bare Ru(0001), surface Ru atom (bonded to 9 Ru, and to C of the adsorbate; 0.1 Å above the adsorbate-free surface's top heavy atom; one of 2 alike) beside the adsorbed product of the step ZnEt* → Zn* + Et* (earlier: ZnEt2 dissociates at its bond to Et), coverage 0.99 per nm² | r2SCAN+rVV10 (remark: the product may have lower forms) | shortest Ru–Ru bond 2.59 Å | longest Ru–Ru bond length 2.75 Å | substrate–adsorbate bond distance d(Ru–C) 2.17 Å